First-principles data

PBEsol predicts that a zinc-for-lithium substitution (site 3 of 3) in monoclinic trilithium tantalate [P2/c] (1 in every 12 substituted) has a maximum spin magnetic moment on a single atom of 0.191 Bohr magnetons.

PBEsol+U gives a tetragonal chromium dibromide(001) slab [P42/mnm] (7.5 Å slab) a maximum spin magnetic moment on a single atom of 3.950 Bohr magnetons.

r2SCAN+rVV10 gives a monoclinic LiMnF4(010) slab [P21/c] (11.6 Å slab) a maximum spin magnetic moment on a single atom of 3.420 Bohr magnetons.

HSE06 gives cubic TiIrCoSi [F-43m] (remark: not the ground state) a maximum spin magnetic moment on a single atom of 1.807 Bohr magnetons.

HSE06 predicts that double perovskite La2NiPtO6 has a maximum spin magnetic moment on a single atom of 1.718 Bohr magnetons.

EV93 gives a barium-for-rubidium substitution in tetragonal ordered Rb0.5K0.5CaSb [P4mm] (1 in every 4 substituted) a maximum spin magnetic moment on a single atom of 0.028 Bohr magnetons.

r2SCAN+rVV10 predicts that the (010) surface of SrMn2F6 [C2/m] (4.1 Å film) (remark: not the ground state) has a maximum spin magnetic moment on a single atom of 4.251 Bohr magnetons.

r2SCAN gives the (101) surface of Mg2TiAu3 [P4/mmm] (6.0 Å film) a maximum spin magnetic moment on a single atom of 0.986 Bohr magnetons.

LDA gives triclinic MnGa2S3Te [P1] a maximum spin magnetic moment on a single atom of 4.300 Bohr magnetons.

HSE06 predicts that a sheet of TiMnS4 [P2/m] (1 layer) has a maximum spin magnetic moment on a single atom of 3.344 Bohr magnetons.

r2SCAN+rVV10 gives a phosphorus-for-oxygen substitution (site 1 of 4) in mullite-type Bi2Fe4O9 (1 in every 18 substituted) (remark: not the ground state) a maximum spin magnetic moment on a single atom of 4.068 Bohr magnetons.

HSE06 predicts that a lead-for-gallium substitution in tetragonal KGaPo2 [I4/mcm] (1 in every 8 substituted) has a maximum spin magnetic moment on a single atom of 0.095 Bohr magnetons.